Simulation summary

[DFT (LDA)] Hf4AlSiC2 in P-6m2 (remark: doubtful: it includes the strain energy of another functional's geometry): ΔEf = -0.79 eV/atom
[DFT-PBEsol] In4C2SSe in I-4: ΔEf = 0.18 eV/atom
[DFT-HSE06] Sr6Se3TeS2 in C2/m: ΔEf = -2.21 eV/atom
[DFT-PBEsol] Ti2NSb in R3m: ΔEf = -1.16 eV/atom
[r2SCAN+SOC] BaCaAuGa in R3m: ΔEf = -0.59 eV/atom
[DFT (LDA)] MgHfF6 in Fm-3m (remark: doubtful: it includes the strain energy of another functional's geometry): ΔEf = -3.97 eV/atom
[rev-vdW-DF2] V4Si3GeS4 in I-42m (remark: doubtful: it includes the strain energy of another functional's geometry): ΔEf = -0.56 eV/atom
[DFT-r2SCAN] PdCuIn4 in P4/mmm: ΔEf = -0.28 eV/atom
[DFT (LDA)] Re3Ga in Fm-3m: ΔEf = 0.24 eV/atom
[MS2] Sr2PdSe in R-3m (remark: doubtful: it includes the strain energy of another functional's geometry): ΔEf = -1.17 eV/atom
[mBEEF] Rb5AgSOTe in P4mm: ΔEf = -1.09 eV/atom
[DFT-HSE06] germanium diselenide in P3_121: ΔEf = -0.21 eV/atom [expt.: GeSe2 (phase not stated): formation enthalpy = -93.2 kJ/mol (single crystal, 298.15 K, mean of two discrepant calorimetric methods, uncertainty 12 kJ/mol, fluorine combustion)]
[DFT-r2SCAN] Bi4AsPSe3S in Cm: ΔEf = -0.26 eV/atom
[r2SCAN+D4] In3AlTe6 in Cm: ΔEf = -0.41 eV/atom
[DFT-PBEsol] Y6MoO12 in R-3: ΔEf = -3.36 eV/atom
[PET-MAD-S 1.6 (machine-learned potential)] ZrTiTe6 in Pm (remark: doubtful: it includes the strain energy of another functional's geometry): ΔEf = -0.70 eV/atom
[DFT-PBEsol] digallium pentatelluride in I4/m: ΔEf = -0.21 eV/atom
[PET-OMat-S (machine-learned potential)] Pb2CGe in P-4m2: ΔEf = 0.95 eV/atom
[PET-OMAD-S (machine-learned potential)] Sc6InN7 in I4/mmm: ΔEf = -1.76 eV/atom
[MACE-MPA-0 (machine-learned potential)] Hf2TiN in P6_3/mmc: ΔEf = -0.90 eV/atom
[DFT-r2SCAN] Na2Be2PAs in P-6m2: ΔEf = -0.56 eV/atom
[r2SCAN+D3(BJ)-ATM] strontium titanate in P2_1/m: ΔEf = -3.39 eV/atom [expt.: SrTiO3 (perovskite, Pm-3m): formation enthalpy = -397 kcal/mol (298 K)]
[DFT-r2SCAN] In2Ga2AlN5 in I-4m2: ΔEf = -0.56 eV/atom
[DFT-r2SCAN] LiCdPO4 in I-4: ΔEf = -2.23 eV/atom
[DFT-r2SCAN] NaInGeF6 in P312: ΔEf = -2.61 eV/atom
[MACE-MPA-0+D3(BJ) (machine-learned potential)] Te2As2Se in R-3m: ΔEf = -0.06 eV/atom
[DFT-HSE06] MgRuZn in Imma (remark: doubtful: it includes the strain energy of another functional's geometry): ΔEf = -0.15 eV/atom
[PET-OMat-S (machine-learned potential)] ZrPd2 in Fddd: ΔEf = -0.77 eV/atom
[DFT-PBEsol] VAu in P4/nmm: ΔEf = -0.02 eV/atom
[OFR2] Ti3ReCo2 in P4/mmm: ΔEf = -0.44 eV/atom
[RPA@r2SCAN] Sc2RuPd in Fm-3m: ΔEf = -0.79 eV/atom
[DFT (LDA)] ScHfRuNi in F-43m: ΔEf = -0.59 eV/atom